Simulation summary

When tetragonal CrTa3 in #123 is calculated with r²SCAN, the energy width ΔE of the hyperbolic window is 0.00 eV and the ⟨ε_2^inter⟩ (800–2500 nm) is 26.